rev-vdW-DF2//r2SCAN+rVV10 gives the reaction Hf(HCOO)2* + F* + HCOOH(g) → Hf(HCOO)3* + HF(g) at a top Hf atom (originally bonded to 6 F) on amorphous HfF4 (1.39 nm² cell) (remark: not checked against measurements; one site of one small amorphous model) a ΔE_rxn for the ligand-uptake step of -0.07 eV.
HSE06-D3(BJ)//r2SCAN+rVV10 predicts that the reaction Zn(acac)* + F* + Hacac(g) → Zn(acac)2* + HF(g) at a top Zn atom (originally bonded to 5 F) on (110) surface of ZnF2 (surface area of 1.65 nm² per cell) (remark: not checked against measurements; a state may be metastable; crowded by its periodic images) has a ΔE_rxn for the ligand-uptake step of 0.58 eV.
HSE06-D3(BJ)//r2SCAN+rVV10 predicts that the reaction In(NMe2)* + F* + Ga(NMe2)3(g) → In(NMe2)2* + GaF(NMe2)2(g) at a top In atom (originally bonded to 3 O and 3 F) on In2O3(111) (bixbyite, Ia-3, fluorinated surface, 3.4 F/nm²) (surface area of 1.78 nm² per cell) (remark: not checked against measurements; a state may be metastable) has a ΔE_rxn for the ligand-uptake step of 0.34 eV.
r2SCAN+rVV10 predicts that the reaction HfCl2* + F* + HCl(g) → HfCl3* + HF(g) at a top Hf atom (originally bonded to 5 F and 1 O) on amorphous-phase HfO2, θ(F) = 6.7 nm⁻² (surface area of 1.19 nm² per cell) (remark: not checked against measurements; a state may be metastable; one patch of a glass that a learned potential made; the surface is metastable, as it has a lower form) has a ΔE_rxn for the ligand-uptake step of 0.30 eV.